DFT results

We ran HSE06 on ZnHfTa2O8 [C2/c] and found that its volume is 11.6 Å3/atom. When CsTh2Te3 [P63/mmc] is calculated with r²SCAN, the volume is 38.9 Å3/atom.